Computed values

At the r2SCAN with semicore states level, an O atom (bonded to 2 Ga at 1.79 to 1.81 Å) in amorphous InGaZnO_x (In/Ga/Zn molar ratio 1/2/1) (defect-free quenched configuration #4) (remark: such values missed their lab check; a learned potential made the glass) shows a quadrupole coupling C_Q of ¹⁷O of -6.08 MHz.